Computed values

r²SCAN+rVV10 gives Cs2TlGaCl6 (No. 225) a distance to the next valence band of 0.93 eV. r2SCAN meta-GGA predicts that SrMn3P2 (No. 12) has a states at the Fermi level per eV per atom of its element (Sr 4d) of 0.22, a states at the Fermi level per eV per atom of its element (Mn 3d) of 0.44 and a states at the Fermi level per eV per atom of its element (P 3p) of 0.072.